{"compound": "ordered In0.5Ga0.5Te", "space_group": "I4/mcm, tetragonal", "system": "at 4 GPa, started as P4/ncc", "method": "SCAN", "remark": "doubtful: it includes the strain energy of another functional's geometry", "enthalpy relative to the I222 phase [meV per atom]": -56.40}